Calculated properties

VTeS (space group C2/m)
functional: r2SCAN+rVV10
remark: the magnetic order is undecided
largest atom-resolved magnetic moment: 1.33 μB
Js: 0.25 T
magnitude of the spin polarization at the Fermi level: 53 %
energy of the lowest non-ferromagnetic order relative to the ferromagnetic state: -1 meV per magnetic atom